First-principles data

Q: What does scalar-relativistic r²SCAN give for an isolated Xe⁰–Lu⁰ atom pair (lowest electronic state found, the interaction energy over the bare nuclei's repulsion) (remark: not checked against measurements)?
A: The screening function of the repulsive pair potential at 0.4 Å is 0.0602, the screening function of the repulsive pair potential at 0.45 Å is 0.0465, the screening function of the repulsive pair potential at 0.5 Å is 0.0367, the screening function of the repulsive pair potential at 0.6 Å is 0.0239, the screening function of the repulsive pair potential at 0.7 Å is 0.0159 and the screening function of the repulsive pair potential at 0.8 Å is 0.0108.

Task: estimate the harmonic transition-state theory on rev-vdW-DF2 result for the reaction SiH2I2* → SiH2I* + I* on Si-terminated TiSi(210) (axes b < c < a) (remark: this method missed its lab check on barriers; it probably has a faster way to split; no saddle, as the path falls straight to the products).
Answer: decadic logarithm of the forward rate coefficient in s⁻¹ at 200 °C 11.9, decadic logarithm of the forward rate coefficient in s⁻¹ at 300 °C 12.1, decadic logarithm of the forward rate coefficient in s⁻¹ at 400 °C 12.2, log10 of the reverse rate constant in s⁻¹ at 300 °C, per site at unit coverages 8.9 and base-10 logarithm of the reactive sticking coefficient at 300 °C 0.0

Task: estimate the transition-state theory on r²SCAN+rVV10 result for the reaction Ge-O + HF → Ge-F + H-O of one molecule with one Ge-O bond in amorphous GeO2 network (at one 1.76 Å bond picked as typical, with the attacked Ge bonded to O at 1.74, O at 1.76, O at 1.76 and O at 1.77 Å, and the leaving O to 2 Ge at an angle of 126° to the bond) (remark: not checked against measurements; a learned potential made the glass; may be several orders of magnitude too high; the attacked bond doesn't fully break; no tunnelling or back reaction).
Answer: log10 of the reaction rate constant k in s⁻¹ at 25 °C, starting from the molecular precursor state beside the bond -0.7 and base-10 logarithm of the per-bond reaction rate in s⁻¹ under equilibrium with the gas phase (p = 1 bar, T = 25 °C) -0.8

Task: estimate the PBEsol on HSE06 geometries result for a Cr_Si center in beta-Si3N4 (charge -2, spin 2, about Cs symmetry, nucleus: Si with 4 N at 1.64 to 1.76 Å, 3.08 Å from the atom with the most spin, mean of 2 alike).
Answer: ∫(ρ↑ − ρ↓) dV over the atom's Voronoi cell 0.026 electrons

Q: What does r²SCAN+rVV10 give for a shorted capacitor of tetragonal (P4mm) KNbO3 (001) between VN(001) electrodes (17 cation planes thick, ending in NbO2, rock-salt VN strained to fit the film, abrupt single-domain model) (remark: not checked against measurements; carriers spilled into the film in r2SCAN+rVV10, so barriers and fields reflect a pinned band edge, not the interface)?
A: The film-center-to-bulk ratio of out-of-plane polarization is 94 %.

Task: estimate the BEEF-vdW on rescaled rev-vdW-DF2 geometries result for B in place of one Mo atom 0.7 Å below the Mo(111) surface (remark: the same calculation in rev-vdW-DF2 missed its lab check on pure metals).
Answer: ΔE_sub (B from BH3(g) − 3/2 H2(g), Mo to Mo(s)) -0.40 eV and segregation energy relative to the equivalent site 5.2 Å below the surface (negative if this site is favored) -1.76 eV

Q: What does r²SCAN+rVV10 give for a surface O atom (bonded to 5 Al; 2.2 Å below the adsorbate-free surface's top heavy atom; one of 2 alike) beside the adsorbed product of the step HfCl4 → HfCl3* + Cl* on clean (0001)-oriented α-Al2O3 surface (coverage 0.73 per nm²) (remark: the product may have lower forms)?
A: The minimum bond distance r_min(O–Al) is 1.89 Å and the longest O-Al bond distance is 2.16 Å.

Q: What does r²SCAN+rVV10 give for amorphous SiO2 bearing 4.1 OH per nm², with adsorbed GeH4 (coverage 0.69 per nm², intact) (remark: this method missed its lab check; one small patch, and a learned potential made the glass; the surface is metastable, as it has a lower form)?
A: The adsorption energy (negative if bound) is -0.33 eV.

Q: What does harmonic transition-state theory on optB88-vdW//rev-vdW-DF2 give for the reaction SiH* → H* + Si* on Si-terminated tetragonal MoSi2(112) (remark: the same calculation in rev-vdW-DF2 missed its lab check on barriers; the surface itself rearranges; the saddle is mainly another motion than the bond's breaking)?
A: The decadic logarithm of the forward rate coefficient in s⁻¹ at 200 °C is 8.6, the decadic logarithm of the forward rate coefficient in s⁻¹ at 300 °C is 9.4 and the decadic logarithm of the forward rate coefficient in s⁻¹ at 400 °C is 10.0.

Task: estimate the scalar-relativistic r²SCAN result for an isolated Cr⁰–Mn⁰ atom pair (lowest electronic state found).
Answer: highest occupied molecular orbital energy at a separation of 1.1 Å -2.97 eV, highest occupied molecular orbital energy at a separation of 1.2 Å -2.79 eV, highest occupied molecular orbital energy at a separation of 1.3 Å -2.56 eV, highest occupied molecular orbital energy at a separation of 1.4 Å -2.84 eV, highest occupied molecular orbital energy at a separation of 1.5 Å -2.85 eV and highest occupied molecular orbital energy at a separation of 1.6 Å -2.68 eV

Q: What does PBEsol + Boltzmann transport with a constant relaxation time give for B2 RhHf (r2SCAN structure) (remark: the same calculation in r2SCAN missed its lab check on Hall coefficients for a constant mean free path; the lattice has imaginary phonons at 295 K in one or more functionals)?
A: The ordinary Hall effect (OHE) coefficient at 295 K (weak field, negative for electrons) is -0.809 ×10⁻¹⁰ m³/C.

Q: What does rev-vdW-DF2 give for CH3OH* → CH2OH* + H* on Rh(111) precovered with 7.0 Cl/nm² (1.01 nm² cell)?
A: The TS C···H distance (bond cleavage) is 1.54 Å, the abs(ν_imag) at the TS, rigid slab is 896 cm-1, the Bader charge on the adsorbate in the transition state (net) is 0.13 e and the zero-point vibrational energy correction to the forward reaction barrier is -0.16 eV.

Task: estimate the ωB97M-V//r²SCAN+rVV10 result for the etch step *TiF2 + *O + HF(g) + H2O(g) → *TiF2-F + *O-H + H2O(g) (HF splitting its H-F bond over TiF2 and O, with H2O as the proton's relay) on fluorinated anatase TiO2(101), with 5.2 terminal F and 5.2 bridging F per nm² (1.16 nm² cell) (remark: not checked against measurements; a higher saddle may lie on the way; the product is barely a minimum; the saddle covers only a later part of the step; the saddle covers only part of the step).
Answer: E_a,rev (from the adsorbed products) 0.03 eV

Task: estimate the r2SCAN result for germanium-doped ZrO2, antipolar orthorhombic phase (Pbca), dopant concentration 6.25% of cation sites (clamped to the polar phase's (001) plane at -3% biaxial strain, in its own lowest orientation, one quasi-random Zr30Ge2O64 cell) (remark: not checked against measurements).
Answer: pseudocubic lattice parameter, shortest axis 4.901 Å, length of the middle pseudocubic axis 5.159 Å and largest pseudocubic lattice parameter 5.269 Å

Task: estimate the LAK on r²SCAN geometries result for an O atom (bonded to 1 In, 1 Ga and 1 Zn at 1.82 to 2.05 Å) in amorphous 1:1:2 indium-gallium-zinc oxide (defect-free, quenched sample 6) (remark: such values missed their lab check; a learned potential made the glass; the sign means little, as η is near 1).
Answer: C_Q(¹⁷O) 4.43 MHz

Task: estimate the harmonic transition-state theory on rev-vdW-DF2 result for the decomposition of surface-bound AlH2(CH3O) to surface-bound AlH2 and CH3O on aluminum-terminated Al3Ta(110) (remark: this method missed its lab check on barriers).
Answer: decadic logarithm of the forward rate coefficient in s⁻¹ at 200 °C 6.5, decadic logarithm of the forward rate coefficient in s⁻¹ at 300 °C 7.8, decadic logarithm of the forward rate coefficient in s⁻¹ at 400 °C 8.7 and base-10 logarithm of the reactive sticking coefficient at 300 °C 0.0